First-principles data

r²SCAN+rVV10 run on clean W(110), Cl atom (bonded to 3 W of the surface) of the adsorbed product of the step TiCl4 → TiCl3* + Cl*, areal coverage of 0.88 per square nanometer (remark: the product may have lower forms) finished: d_min(Cl_ads–W_surf) = 2.50 Å, maximum Cl–W bond distance to the substrate = 2.57 Å, vertical position with respect to the top non-H surface atom prior to adsorption = 1.9 Å